First-principles data

We ran DD-PBE0 on HSE06 geometries on a substitutional Se impurity at the O site in baddeleyite (ZrO2) (charge -1, spin 1/2, on the O site with 3 Zr at a mean 2.09 Å, about C1 symmetry, nucleus: Zr with 6 O at 2.14 to 2.27 Å and 1 Se at 2.49 Å, with the most spin) (remark: hardly checked against measurements for such a metal; much of the isotropic part may be the PAW potential's error; the isotropic part is numerically unsure by about 3 MHz; the orbital term is left out, and may be large; the isotropic part lacks core polarization) and found that its isotropic ⁹¹Zr HFCC is 62.5 MHz.

When a substitutional F impurity at the O site paired with an O vacancy in zircon (ZrSiO4) (charge 0, spin 1/2, about Cs symmetry, nucleus: Zr with 7 O at 2.10 to 2.29 Å, 3.01 Å from the atom with the most spin) is calculated with r²SCAN on HSE06 geometries (remark: hardly checked against measurements for such a metal; this charge is never the stable one; much of the isotropic part may be the PAW potential's error; the isotropic part is numerically unsure by about 3 MHz; the orbital term is left out, and may be large; the isotropic part lacks core polarization; in a test radical the isotropic part was over 25% off the all-electron value), the isotropic ⁹¹Zr HFCC is -13.9 MHz.

We ran PBEsol on HSE06 geometries on a substitutional Zr impurity at the Al site paired with a N vacancy in AlN (charge +1, spin 1/2, about Cs symmetry, nucleus: Zr with 4 N at 2.04 to 2.79 Å, part of the defect and with the most spin) (remark: hardly checked against measurements for such a metal; much of the isotropic part may be the PAW potential's error; the isotropic part is numerically unsure by about 3 MHz; the orbital term is left out, and may be large; the isotropic part lacks core polarization) and found that its isotropic ⁹¹Zr HFCC is 21.8 MHz.

We ran DD-PBE0 on HSE06 geometries on a substitutional La impurity at the Zr site paired with a substitutional W impurity at the Hf site in HfZrO4 (Pc) (polar orthorhombic phase, Hf and Zr in alternate (001) planes, charge -3, spin 1, about C1 symmetry, nucleus: Zr with 7 O at 2.06 to 2.22 Å, 3.46 Å from the atom with the most spin) (remark: hardly checked against measurements for such a metal; the isotropic part is numerically unsure by about 3 MHz; the isotropic part lacks core polarization) and found that its isotropic ⁹¹Zr HFCC is -7.95 MHz.